Computed values

Q: What does RPBE//rev-vdW-DF2 give for conversion of the ring species cyclo[CCHCH(O)CHCH]* to cyclo[CCCHCH(O)CH]* with release of H* onto Ir(100)?
A: The activation barrier from the adsorbed reactant is 0.52 eV.

Q: What does rev-vdW-DF2 give for the reaction Ru(chd)(CO)3* → Ru(CO)3* + chd* on Ru(10-15) precovered with 5.9 NH per nm² (1.69 nm² cell, chd: 1,3-cyclohexadiene) (remark: this method missed its lab check on clean surfaces' barriers; the layer rearranges into a higher form than its reference, and a lower one may exist; an adsorbed state may be short-lived; the search may have missed a lower arrangement of the layer; DFT didn't follow the whole path)?
A: The activation barrier from the adsorbed reactant is 1.41 eV.